Calculated properties

[r²SCAN] InGaZnO4 (amorphous, quench rate = 3 K/ps), O atom (bonded to 1 In and 2 Ga; 3.07 Å from the defect) at an O vacancy holding one H (charge +1; as H on metal; the missing O was bonded to 1 Ga and 2 Zn; nearest metals Ga at 1.5 Å, Zn at 2.0 Å, Zn at 2.6 Å, Ga at 2.9 Å and Ga at 2.9 Å) (remark: not checked against measurements; a learned potential made the glass; includes a lasting rearrangement of the glass; without the cell's charged background, about 0.2 eV higher per unit of positive charge; with the core hole its sign may differ): initial-state O 1s binding energy relative to the average for oxygen in the defect-free film = 0.30 eV, ΔEB(O 1s, initial state) with respect to the same site in the defect-free cell = 0.02 eV
[r²SCAN] non-crystalline In-Ga oxide of metal composition In:Ga = 1:1, O atom (of a hydroxyl; neighbours Ga at 1.98 Å (which has 5 O), Ga at 2.04 Å (5 O), In at 2.44 Å (5 O); H at 1.001 Å; 1.0 Å from the defect) at interstitial H (charge -1; as a hydroxyl; nearest metals Ga at 2.4 Å, Ga at 2.5 Å, Ga at 2.5 Å, Ga at 2.8 Å and In at 2.9 Å) (remark: not checked against measurements; a learned potential made the glass; it may ionize in a larger cell; metals trap two of the electrons, and in HSE06 such forms are almost never as stable as charge +1; includes a lasting rearrangement of the glass; without the cell's charged background, about 0.2 eV higher per unit of positive charge; with the core hole its sign may differ): initial-state O 1s binding energy relative to the average for oxygen in the defect-free film = 0.38 eV, ΔEB(O 1s, initial state) with respect to the same site in the defect-free cell = 0.46 eV
[r²SCAN] amorphous 1:1:2 indium-gallium-zinc oxide, O atom (bonded to 1 In, 1 Ga and 1 Zn; 2.63 Å from the defect) at interstitial H (charge -1; as a hydroxyl; nearest metals Ga at 2.4 Å, In at 2.6 Å, Zn at 2.9 Å, Ga at 3.1 Å and Ga at 3.3 Å) (remark: not checked against measurements; a learned potential made the glass; metals trap two of the electrons, and in HSE06 such forms are almost never as stable as charge +1; includes a lasting rearrangement of the glass; without the cell's charged background, about 0.2 eV higher per unit of positive charge; with the core hole its sign may differ): initial-state O 1s binding energy relative to the average for oxygen in the defect-free film = -0.28 eV, ΔEB(O 1s, initial state) with respect to the same site in the defect-free cell = 0.09 eV
[r²SCAN] non-crystalline In-Ga oxide of metal composition In:Ga = 1:2, O atom (bonded to 3 Ga; 3.77 Å from the defect) at interstitial H (charge -1; as H on metal; nearest metals In at 1.9 Å, In at 1.9 Å, Ga at 2.7 Å, Ga at 2.8 Å and Ga at 3.3 Å) (remark: not checked against measurements; a learned potential made the glass; usually not the lowest form at this charge; without the cell's charged background, about 0.2 eV higher per unit of positive charge; with the core hole its sign may differ): initial-state O 1s binding energy relative to the average for oxygen in the defect-free film = 0.71 eV, ΔEB(O 1s, initial state) with respect to the same site in the defect-free cell = 0.14 eV